DFT results

[r²SCAN+rVV10, quasi-harmonic to first order] Nb3Se2 in I4/mmm: thermodynamic Gruneisen parameter γ_th at T = 300 K from the r2SCAN meta-GGA = 0.61
[r²SCAN, quasi-harmonic to first order] V2OF5 in P1: thermodynamic Gruneisen parameter γ_th at T = 300 K from the r2SCAN meta-GGA = 0.42, constant-volume thermal pressure coefficient at 300 K from the r2SCAN functional = 1.11 MPa/K